PET-OMAD-S (machine-learned potential) gives a $\mathrm{Ge_{Pt}}$ center in intermetallic Pt$_2$CuAl (#123) (sublattice concentration 1/16) a substitutional energy of 1.57 eV.
Stillinger-Weber (force field) gives the (010) surface of HgZnS2 (Pmn21) (8.0 Å film) a surface energy γ of 0.70 J m-2.
DFT (LDA) gives Sc$_4$C$_2$SSe(11$\bar{2}$0) surface (#187) (6.9-Å-thick slab) an ionization potential (IP) of 4.45 eV.
DFT-PBEsol gives Sn$_2$SiSe$_3$S (#8) a volume of 27.9 Å^3/atom.
DFT-PBEsol gives La$_2$Pd$_4$Ge$_3$As (#99) a near-Fermi-level density of states (DOS, window half-width ≈ 0.4 eV) of 0.518 states/eV per atom.
evGW0@r²SCAN gives SbAs3Te6 (P21/m) a computed maximum gap around the Fermi energy of 0.698 eV and a computed electronic gap between occupied and empty levels of 0.698 eV.
PET-MAD-S 1.6 (machine-learned potential) predicts that the (100) surface of YPtZnAl2 (I4mm) (10.2 Å film) has a surface energy γ of 1.54 J m-2.
PET-OMat-S (machine-learned potential) gives intermetallic IrCu (#59) a volume of 13.5 Å^3/atom.
DFT-PBEsol predicts that a (100) film of Pt2AgZn2 (about 7 Å thick (on the ordered crystal's own axes), with Pd for the outermost Pt) has a near-Fermi-level density of states (DOS, window half-width ≈ 0.2 eV) of 0.335 states/eV per atom.
BEEF-vdW predicts that intermetallic Ru$_2$CuAl$_3$(010) surface (#65) (6.2-Å-thick slab) has a computed bandgap energy of 0.00 eV.
DFT-HSE06 gives SnSeTe(110) surface (#12) (7.6-Å-thick slab) (remark: doubtful: it includes the strain energy of another functional's geometry) a surface energy γ of 0.21 J m-2.
DFT-PBEsol gives intermetallic Ru$_2$CoNi (#166) a near-Fermi-level density of states (DOS, window half-width ≈ 0.2 eV) of 1.273 states/eV per atom, a Fermi velocity averaged over the Fermi surface of 3.548 10⁵ m/s, a spin polarisation near the Fermi level of -5.80 %, a G$_{Hill}$ of 157.7 GPa, a VRH-averaged elastic modulus E of 398.2 GPa and an elastic stiffness c11 of 522.6 GPa.
DFT (LDA) gives a $\mathrm{I_{i}}$[0] center in CsCu$_2$Cl$_2$I (#11) (relative to the pure elements, supercell of 24 atoms) (remark: doubtful: it includes the strain energy of another functional's geometry) a defect formation enthalpy ΔH$_f$ of -0.21 eV.
DFT-PBEsol gives a $\mathrm{v_{Cu}}$[0] center (site 1 of 2) in intermetallic Pt$_3$Cu$_4$ (#146) (28-atom cell, Pt-rich growth conditions) a defect formation enthalpy ΔH$_f$ of 1.32 eV.
SG4 predicts that a neutral Ni vacancy (next to 8 Al, 1 Ir and 5 Ni) in IrPt2Ni3Al6 (P4mm) (48-atom cell) (remark: doubtful: a reported test of magnetic order or of stability may not show what is said of it) has a near-Fermi-level density of states (DOS, window half-width ≈ 0.4 eV) of 0.375 states/eV per atom.
DFT-HSE06 gives LaSb$_2$ (lanthanum antimonide) (#129) a near-Fermi-level density of states (DOS, window half-width ≈ 0.2 eV) of 0.674 states/eV per atom.